Simulation summary

## siloxane-bridged α-quartz SiO₂(0001), bare, surface Si atom (bonded to 3 O, and to Cl of the adsorbate; 0.6 Å below the adsorbate-free surface's top heavy atom) beside the adsorbed product of the step HfCl4 → HfCl3* + Cl*, surface concentration Γ = 0.70 nm⁻²
HSE06 ΔSCF on r2SCAN+rVV10 geometries results
remark: its lab check passed, but had no case like this; the product may have lower forms
core-level Si 2p3/2 binding energy (from the vacuum level of the adsorbate-free surface, calibrated to one measured line): 109.05 eV
core-level Si 2p3/2 binding-energy shift (relative to the substrate's own line): 0.02 eV

## •Si≡Si3 defect near the SiO₂/Si(001) interface in model 3, 0.8 Å into the Si from interface 2, total charge 0, reaction: Si• + HCl → Si-Cl + H
r2SCAN + transition-state theory with a kT/h prefactor results
remark: one path at one site in one model; the released atom ends up bonded, not free; may include a change elsewhere in the stack; not checked against measurements
log10 of the zero-point-corrected reverse rate per second (at 125 °C): -0.3
log10 of the zero-point-corrected reverse rate per second (at 400 °C): 5.3

## Mo(110)/wz-Al₀.₆₇Sc₀.₃₃N(0001)/Mo(110) heterostructure under short-circuit conditions, 8 cation planes thick, ordered alloy with zigzag chains of the rarer cation, bcc Mo strained to fit the film, abrupt single-domain model, with Al in place of all the outermost cations at its top interface, polarized away from the top interface, at the interface that the polarization points away from
r2SCAN+rVV10 results
remark: not checked against measurements
distance from the film's outermost cations to the electrode's first plane: 2.51 Å
buckling of the electrode's first plane: 0.27 Å
Bader charge of the nearer half of the electrode: 3.06 e/nm²
mean Bader charge of the film's outermost N: -2.14 e
greatest height of the film's N beyond its outermost cations: 0.71 Å

## decomposition Mo((CH₃)₃CN)2(N(CH₃)₂)2(a) → Mo(CH₃C(CH₂)(CH₃)N)((CH₃)₃CN)(N(CH₃)₂)2(a) + H(a) on pre-covered Mo(110), 5.7 CH₃ nm⁻², periodic surface cell of 1.75 square nanometres
harmonic transition-state theory on RPBE//rev-vdW-DF2 results
remark: getting through the layer probably has a higher barrier; may be too fast, as any rise to the separated fragments isn't counted
log10 of the reaction probability per collision from the gas (300 °C, if the layer doesn't block it): -60.7

## a free-standing (100) film of 6 cation layers cut from polar orthorhombic (Pca21) HfO2, polar axis c, 1×2 cell, bare, doped with 1 Be for Hf and 1 O vacancy per 51 Å² cell, dopants in the outermost cation layer
one-shot HSE06 on r2SCAN+rVV10 orbitals and geometries results
remark: the same calculation in r2SCAN+rVV10 missed its lab check; the doped film is only metastable; the doped film is only metastable with the dopants in the middle; includes a rearrangement of a face with the dopants in the middle
segregation energy from the film's middle (negative if favorable): -1.758 eV per Be

## β-Ga₂O₃, Mg–Be defect pair (MgGa–BeGa), most stable geometry for each charge state
HSE results
remark: the pair may not be bound; the supercell may bias an open shell's anisotropy; not checked against measurements
transition level above the valence band top at a hydrostatic volume change of -1.5% (-1/-2): 1.620 eV
transition level above the valence band top at a hydrostatic volume change of +1.5% (-1/-2): 1.620 eV
transition level above the valence band top at -2% biaxial strain in the (001) plane (-1/-2): 1.538 eV
transition level above the valence band top at +2% biaxial strain in the (001) plane (-1/-2): 1.633 eV
transition level above the valence band top at -1% strain under uniaxial stress along [100] (-1/-2): 1.604 eV
transition level above the valence band top at +1% strain under uniaxial stress along [100] (-1/-2): 1.642 eV

## a-In–Ga–Zn–O with cation ratio In:Ga:Zn = 2:3:1, O atom (bonded to 1 Ga and 2 Zn at 1.79 to 2.01 Å), quenched sample no. 8, free of defects
LAK on r2SCAN geometries results
remark: such values missed their lab check; a learned potential made the glass
quadrupole coupling C_Q of ¹⁷O: 4.63 MHz

## hydroxylated α-Al₂O₃(0001) surface with 15.3 bridging OH groups per nm², O atom (in C3H8AlO2; bonded to C and Al; accepting an H bond from O) of the adsorbed product of the step O-AlMe(OiPr)* + H2O → O-Al(OH)(OiPr)* + CH4 (earlier: AlMe2(OiPr) monomer binds at O-H and loses Me as CH4), surface concentration Γ = 0.73 nm⁻²
PBEsol ΔSCF on r2SCAN+rVV10 geometries results
remark: its lab check passed, but had no case like this; the product may have lower forms
core-level O 1s binding-energy shift (relative to the substrate's own line): 0.56 eV

## rutile TiO₂, substitutional Pd on the Ti site (PdTi), charge +1, spin 1/2, about C1 symmetry, nucleus: Ti with 6 O at 1.80 to 2.16 Å, 2.16 Å from the atom with the most spin
DD-PBE0 on HSE06 geometries results
remark: a lower, rearranged state exists
net spin on the atom (in its Voronoi cell): -0.015 electrons

## Co in P6₃/mmc, [0001]-oriented step edge on the (10-10) face, vicinal surface: (4-1-30), unreconstructed, step height: one layer, terrace width: 8.6 Å, terrace termination: short d12, edge termination: lowest PBEsol energy, min. CN: 7 (Co)
RPBE on rescaled PBEsol geometries results
remark: the same calculation in r2SCAN+rVV10 missed its lab check
step formation energy per period: 493 meV
step formation energy per length: 121.2 meV/Å

## a-In–Ga–Zn–O with cation ratio In:Ga:Zn = 1:1:4, O atom (bonded to 1 In, 1 Ga and 1 Zn; 3.12 Å from the defect) at an O vacancy holding one H (charge +1; as H on metal; the missing O was bonded to 1 In, 1 Ga and 2 Zn; nearest metals Ga at 1.8 Å, Zn at 2.0 Å, In at 2.5 Å, Zn at 2.6 Å and Ga at 3.2 Å)
HSE06 on r2SCAN geometries results
remark: such values missed their lab check; a learned potential made the glass
quadrupole coupling C_Q of ¹⁷O: 4.82 MHz

## Ge(110) surface with each topmost Ge atom bonded to one F atom, etch step (*Ge)GeF3 + H2O(g) → *GeH + GeF3(OH)(g) (H2O breaking the last Ge-Ge back bond; once the site has reacted with 2 F2), lateral cell size: 1.36 nm²
r2SCAN+rVV10 results
remark: not checked against measurements
adsorption energy before reaction (negative if bound): -0.81 eV